First-principles data

[PBEsol] Ti₅In₄ (I4/mmm, #139): volume = 18.5 Å3/atom
[PBEsol] CaFeCoC2 (I-4m2) (remark: without LO-TO splitting): highest-frequency Γ mode without LO–TO splitting = 606 cm⁻¹
[PBEsol] RbZnInCl₆ (P312, #149): minimum optical phonon frequency ω_min at the Γ point (imaginary modes negative) = 59.77 cm⁻¹
[r²SCAN] Ge3Si3C4 (R3m): N(E) within ~0.2 eV of E_F = 0.204 states/eV per atom
[PBEsol] InGaAl5Sb7 (R3m): formation energy = -0.11 eV/atom
[PBEsol] ZnV2O4 (R3m), no spin: N(E) within ~0.4 eV of E_F = 0.564 states/eV per atom, relative energy vs. FM start = -76.06 meV per V atom
[vdW-DF-C09] Ca2MnBr6 (R-3): magnetization M = 0.56 μB/atom
[HSE06] Cs₃ClBr₂ (P3̄m1, #164): lattice parameter a = 5.121 Å, c-axis length = 12.57 Å, theoretical density = 3.456 g/cm3, average nearest-neighbor distance = 3.606 Å